Calculated properties

At the r2SCAN+rVV10 level, the band of the bend of CH bonded to C and Si (the higher in wavenumber of 2 such; one mode per cell) at the reacting site after the step C2H2(g) → C2H2* (at the two atoms of one dimer (bare Si and bare Si)) on otherwise H-covered Si(001)-2×1 (2.4 nm² cell) (remark: not checked against measurements; the product may have lower forms) shows an out-of-plane IR intensity per cell of 0.0 km/mol. At the r2SCAN+rVV10//rev-vdW-DF2 level, the reaction CH3CH2I* → CH3CHI* + H* on Mo(110) precovered with 1.8 CH2CHCHCH2 per nm² (1.12 nm² cell) (remark: the same calculation in rev-vdW-DF2 missed its lab check on clean surfaces' barriers; the layer has a lower arrangement that the search missed; only an estimate, as no saddle converged; a reactant or product has no intact minimum; further bonds break past the saddle) shows an activation energy from the adsorbed reactant of 0.19 eV. According to hybrid DFT (HSE06), Ga on Ge's site next to S on Ge's site in diamond-cubic Ge (space group Fd-3m) (net spin 0 μB at charge +1 and 1 μB at charge 0) (remark: depends on the cell's size; such values missed their lab check) has a free-to-bound emission linewidth at 0 K (electron capture in charge state +1) of 0.04 eV and a FWHM at 0 K of the luminescence from hole capture by a centre of charge 0 of 0.06 eV. According to rev-vdW-DF2, Nb substituting for one Al atom at a depth of 2.1 Å in Al/Co-terminated CoAl(110) (remark: this method missed its lab check on pure metals) has a substitution energy of Nb for Al relative to bulk Nb and bulk Al of 0.46 eV and a segregation energy ΔE$_{seg}$ referenced to a like site 4.1 Å beneath the surface (negative values favour this site) of -0.43 eV. At the ωB97M-V/C-PCM//B3LYP-D4 level, the aqueous cleavage of the Si-O bond of SiF3-OSiH3 (a cluster model of SiO2) by H3PO4 (2 further explicit waters, etchant at 1 mol/L, an alternative to the lowest path found, associative path) (remark: this method missed its lab check) shows a Δ‡G at 25 °C (greatest increase from the reactants or any preceding local minimum) of 56.7 kJ mol⁻¹. At the rev-vdW-DF2 level, the band of the rock of CH3 bonded to C (mixed with the wag of CH2 bonded to C and Si; one mode per cell) at the reacting site after the step O-H* + Si(nPr)(OMe)3 → O-Si(nPr)(OMe)2* + MeOH on α-cristobalite SiO2(101) with 4.9 single silanols per nm² (1.6 nm² cell) (remark: not checked against measurements; the product may have lower forms) shows an out-of-plane IR intensity per cell of 0.5 km/mol. At the ωB97M-V/SMD//B3LYP-D4 level, the Si(NHSiH$_3$)(NH$_2$)$_2$-NHSiH$_3$ cluster (model of silicon nitride) at the second transition state of aqueous Si-N cleavage by H$_3$PO$_4$ with H$_3$O⁺ (3 further explicit waters, etchant at 1 mol/L, its parts already together, associative path; at this point: H transfer) shows a Wiberg bond order between the central Si and the leaving N of 0.65, an IAO partial charge of the central Si of 1.74 e and a net atomic charge of the leaving N from IAO population analysis of -1.05 e. According to ωB97X-D3(BJ), the reactant complex of the gas-phase ligand exchange Hf(N(CH3)2)4 + SiH2Cl2 → Hf(N(CH3)2)3Cl + SiH2ClN(CH3)2 (singlet) has an entropy difference ΔS vs. free reactants (298 K, 1 bar) of -218.4 J/(mol K), a Hf···Si separation in the additional bonding contact between the reactants of 2.93 Å, a Mayer bond order of the additional Hf–Si bond between the two reactants of 0.19, a Hf···H separation in the additional bonding contact between the reactants of 2.06 Å, a Mayer bond order of the additional Hf–H bond between the two reactants of 0.34 and a Hirshfeld fragment charge (first reactant) of 0.14 e. At the r2SCAN+rVV10 level, Sn-doped polar orthorhombic HfO$_2$ (Pca2₁) with Sn on 6.25% of cation sites ((001) film at -2% biaxial strain, one quasi-random Hf30Sn2O64 cell, uniform polarization reversal with the polar and spacer layers swapping roles) shows a mean displacement of the anion sublattice relative to the cation sublattice of 0.594 Å and an average dynamical charge per anion along the switching path of -2.01 e. At the ωB97M-V//r2SCAN+rVV10 level, GeCl$_4$ on clean monoclinic ZrO$_2$($\bar{1}$11) (coverage 0.75 per nm², intact) (remark: not checked against measurements; at best metastable, as a reacted form is lower in r2SCAN+rVV10) shows an energy of adsorption, negative when adsorption is favorable of -1.87 eV. According to CCSD(T)//ωB97X-D3(BJ), the vapor-phase conversion of Rh(CH$_2$CHCH$_2$)(CO)$_2$ and GeH$_4$ into RhH(CO)$_2$ and GeH$_3$CH$_2$CHCH$_2$ by exchange of ligands (remark: not checked against measurements; its basis overbinds saddles with such heavy atoms, so the barrier is probably too low) has a TS enthalpy at 298 K relative to separated reactants (singlet pathway, step 2 of 2) of 58.5 kJ mol⁻¹. At the hybrid DFT (HSE06) level, V_Si near the SiO$_2$/4H-SiC(11$\bar{2}$0) interface (3.8 Å into the 4H-SiC from interface 1, at a site bonded to 4 C) (remark: one site in one model; the defect moves or rebonds away from this site; this method missed its lab check) shows a C$\bar{1}$3 Fermi-contact coupling constant of the atom with the highest spin density, charge state 0 of 58.2 MHz. At the rev-vdW-DF2 level, c-CCCH$_2$CHCCHCHCH/Rh(100) (remark: this method missed its lab check) shows a formation energy (reference species: CH$_4$(g), H$_2$(g)) of 7.44 eV. According to BEEF-vdW on rescaled rev-vdW-DF2 geometries, inward diffusion of O at the Si/Ti-terminated C54-TiSi$_2$(131) surface (axes a < b < c, the most weakly bound atom of an adsorbed layer of 5.4 O atoms/nm² (4 per cell), with the others left on the surface, from its most stable site up to 2.15 Å deep to that 2.15 to 4.3 Å deep) (remark: not checked against measurements; metastable, as a structure with another adatom moved lies lower) has an overall activation energy (no ZPE) of 1.00 eV. According to r2SCAN with semicore states, an O atom (bonded to 2 In and 2 Zn at 1.96 to 2.24 Å) in indium zinc oxide (amorphous, 1 In per 2 Zn) (defect-free, quenched sample 4) (remark: such values missed their lab check; a learned potential made the glass) has a ¹⁷O QCC (C_Q) of -1.67 MHz. At the hybrid DFT (HSE06) level, a Zn substitutional on Y in cubic yttrium oxide (space group Ia$\bar{3}$) (charge +1, spin 1, on the Y site with 6 O at a mean 2.28 Å, about C2 symmetry, nucleus: Y with 6 O at 2.23 to 2.36 Å, 2.36 Å from the atom with the most spin, mean of 2 alike) (remark: a lower, rearranged state exists; the isotropic part lacks core polarization) shows a ⁸⁹Y principal hyperfine coupling constant (smallest in magnitude) of 2.31 MHz, an intermediate-magnitude principal component of A(⁸⁹Y) of 2.46 MHz and a ⁸⁹Y hyperfine A-tensor eigenvalue of largest magnitude of 2.79 MHz. At the hybrid DFT (HSE06) level, B on As's site in Al8SbAs7 (space group F-43m) (an ordered alloy, on the 4b site with 4 Al neighbours at a mean 2.48 Å, with the pure elements as reservoirs) (remark: not checked against measurements) shows a formation energy with the Fermi level at midgap of 3.37 eV, a thermodynamically stable charge state at E$_F$ = E$_{VBM}$ + E$_g$/2 of -2 e, a defect formation energy of the -1 charge state for E$_F$ at the valence band edge of 4.46 eV and a defect formation energy of the -2 charge state for E$_F$ at the valence band edge of 5.03 eV. According to rev-vdW-DF2, O$_2$ adsorbed on the clean Re(0001) surface (coverage 0.95 per nm², reacted: split into 2 × O (on Re), 1 O-O bond opened) (remark: the same calculation in r2SCAN+rVV10 missed its lab check; other products may be lower) has a reaction energy for chemisorption from the gas, with reaction at the surface (negative = exothermic) of -7.40 eV. According to HSE06 ΔSCF on r2SCAN geometries, a Zn atom (with a share of the trapped electrons; neighbours O at 1.98, 1.98 and 2.28 Å; nearest metal Ga at 2.38 Å; 2.39 Å from the defect) at interstitial H (charge -1; as a hydroxyl; nearest metals Ga at 2.3 Å, Zn at 2.4 Å, Zn at 2.6 Å, Zn at 2.7 Å and Zn at 2.9 Å) in amorphous Ga-Zn oxide (Ga:Zn = 1:1) (remark: not checked against measurements; a learned potential made the glass; metals trap two of the electrons; without the cell's charged background, about 0.2 eV higher per unit of positive charge) has a Zn 2p core-level shift (CLS) from the mean Zn binding energy in the pristine film of -0.23 eV. At the transition-state theory on PBEsol with r2SCAN+rVV10's prefactor level, a single Zn adatom on Mg(0001) (remark: the same calculation in r2SCAN+rVV10 missed its lab check on barriers; only a scale, as the barrier is under 3 kT) shows a jump rate per path along the easiest diffusion direction at 25 °C of 4.1e+11 s⁻¹, a jump rate per path along the easiest diffusion direction at 100 °C of 5.4e+11 s⁻¹, a jump rate per path along the easiest diffusion direction at 250 °C of 7.4e+11 s⁻¹ and a jump rate per path along the easiest diffusion direction at 400 °C of 8.8e+11 s⁻¹. At the r2SCAN+rVV10 level, a ferroelectric o-phase (Pca21) Hf$_{0.5}$Zr$_{0.5}$O$_2$ (001) layer between two grounded Ti-terminated TiN (111) contacts (8 cation planes thick, ordered alloy, rock-salt TiN strained to fit the film, abrupt single-domain model, polarization counted from cubic fluorite, with La in place of all the outermost cations and 1/2 O removed for each outermost cation at its top interface, polarized away from the top interface, at the interface that the polarization points toward) (remark: not checked against measurements; the film became distorted at an interface; the film reconstructed here) shows a surface density of contacts between the film's Zr and the electrode's Ti of 13.9 per nm², a shortest Zr(film)–Ti(electrode) distance of 2.90 Å and a mean contact distance d(Zr_film–Ti_electrode) of 3.38 Å. At the DFT (r2SCAN) level, Mg migration by the vacancy mechanism in Ru2Al3 (space group I4/mmm) (on Al's site, paired with a vacancy of Al) (remark: not checked against measurements; an upper bound; activation energies built on it missed their lab check) shows a migration barrier within the (001) plane of 1.15 eV, an upper bound on the migration barrier for three-dimensional diffusion of 3.69 eV and a highest transition-state energy among the impurity hops, referenced to the ground-state impurity–vacancy complex of 0.58 eV. According to LAK on r2SCAN geometries, an O atom (of a hydroxyl; neighbours Zn at 1.90 Å (which has 4 O), Zn at 1.95 Å (4 O), Zn at 2.03 Å (5 O); H at 1.032 Å; 1.03 Å from the defect) at interstitial H (charge +1; as a hydroxyl; nearest metals Zn at 2.3 Å, Zn at 2.4 Å, Zn at 2.5 Å, Ga at 2.6 Å and In at 2.9 Å) in amorphous InGaZnO$_4$ generated with a cooling rate of 3 K/ps (remark: such values missed their lab check; a learned potential made the glass; includes a lasting rearrangement of the glass; the sign means little, as η is near 1) has a ¹⁷O QCC (C_Q) of -3.32 MHz and an electric-field-gradient (EFG) asymmetry η of 0.80. At the HSE06 on r2SCAN+rVV10 geometries level, Y- and V-codoped o-ZrO$_2$ (Pca2₁), Y at 9.38% and V at 9.38% of the cation sublattice (stress-free, one quasi-random Zr26Y3V3O64 cell, lowest unconstrained path found for polarization reversal in 32 formula units) (remark: not checked against measurements; the polar phase is strongly distorted; the path passes a structure below both polar states) shows an activation barrier for ferroelectric switching of 11.8 meV per formula unit. At the PBEsol on HSE06 geometries level, a defect pair of a Ga substitutional on Al and a Ca substitutional on Al in corundum (alumina) (charge 0, spin 1/2, about C1 symmetry, nucleus: Al with 6 O at 1.81 to 2.03 Å, 2.0 Å from the atom with the most spin) (remark: the isotropic part lacks core polarization) shows an isotropic component of the aluminum-27 hyperfine interaction of -11.9 MHz and a ²⁷Al anisotropic hyperfine constant b (A∥ = a + 2b) of -0.54 MHz. At the hybrid DFT (HSE06) level, a defect pair of a Cu interstitial defect and a La substitutional on Hf in monoclinic hafnium oxide (net spin 1 μB at charge +1 and 0 μB at charge 0) (remark: one vibration describes it poorly; the host also self-traps holes; such values missed their lab check) shows a FWHM at 0 K of the luminescence from hole capture by a centre of charge 0 of 0.46 eV. At the r2SCAN+rVV10 level, Ti(NMe2)4 adsorbed on hydroxylated bixbyite In2O3(111), with 3.4 bridging OH per nm² (coverage 0.56 per nm², intact) (remark: a bond of the surface opens) shows an adsorbate charge state from Bader charge analysis (net charge, electron gain negative) of 0.13 e and an E$_{vac}$(after adsorption) − E$_{vac}$(before adsorption) of -0.44 eV. At the DFT (r2SCAN) level, an O atom (bonded to 1 Ga and 2 Zn; to 1 Ga and 3 Zn without the defect; 2.51 Å from the defect) at an O vacancy (charge +2; the missing O was bonded to 1 In, 1 Ga and 1 Zn; nearest metals Zn at 2.7 Å, Zn at 2.7 Å, Ga at 2.8 Å, In at 3.1 Å and Ga at 3.6 Å) in a-InGaZnO (In:Ga:Zn = 2:1:2) (remark: not checked against measurements; a learned potential made the glass; includes a lasting rearrangement of the glass; without the cell's charged background, about 0.2 eV higher per unit of positive charge; with the core hole its sign may differ) shows an initial-state ΔBE(O 1s) vs. the O mean in the defect-free film of 0.02 eV and an initial-state O 1s core-level shift (CLS) from the same atom's binding energy in the pristine structure of -0.46 eV. At the r2SCAN-D4/SMD//B3LYP-D4 level, the aqueous cleavage of the In-O bond of InF2(H2O)-OIn(OH)2(H2O) (a cluster model of In2O3) by OH⁻ (3 further explicit waters, etchant at 1 mol/L, hydrolysis) (remark: this method missed its lab check; the metal has fewer neighbors than in many solids, so may react far more easily than its film; the metal may hold too few waters; ωB97M-V's barriers on metals are below measured ones; forms with a further bridge, which can be much lower, were left out) shows a Δ‡G at 25 °C (greatest increase from the reactants or any preceding local minimum) of 29.2 kJ mol⁻¹ and a lg(k/s⁻¹) per bond from Eyring theory at 25 °C and c(etchant) = 1 mol/L of 7.7. According to hybrid DFT (HSE06), a defect pair of a Ga self-interstitial and a Cd substitutional on Ga in wurtzite gallium nitride (charge +1, spin 1/2, about Cs symmetry, nucleus: N with 4 Ga at 1.94 to 1.95 Å, 4.88 Å from the atom with the most spin) (remark: this charge is never the stable one; the sign means little, as η is near 1) has a ¹⁴N nuclear quadrupole coupling constant of 0.19 MHz and an EFG asymmetry (V$_{xx}$ − V$_{yy}$)/V$_{zz}$ of 0.91. At the harmonic transition-state theory on RPBE//rev-vdW-DF2 level, Ni adatom formation via Ni(CH$_3$N(CH$_2$)CH$_2$CH$_2$N(CH$_3$)CH$_3$)* → Ni* + CH$_3$N(CH$_2$)CH$_2$CH$_2$N(CH$_3$)CH$_3$* on the Al-terminated (10$\bar{1}$1) face of Ni$_2$Al$_3$ (remark: the surface itself rearranges) shows a log10 of the forward rate coefficient in s⁻¹ at 200 °C of 0.2, a log10 of the forward rate coefficient in s⁻¹ at 300 °C of 2.4 and a log10 of the forward rate coefficient in s⁻¹ at 400 °C of 4.0. According to r2SCAN+rVV10, PbTiO$_3$ (perovskite) ((111) film at +2% biaxial strain, space group Cm) (remark: not checked against measurements) has an average Pb bond length of 2.659 Å, a shortest Pb–ligand distance of 2.484 Å, an effective number of neighbours coordinating lead of 8.1, a maximum atomic displacement of Pb relative to its ideal position of 0.48 Å, an average Ti bond length of 1.934 Å and a shortest Ti–ligand distance of 1.776 Å.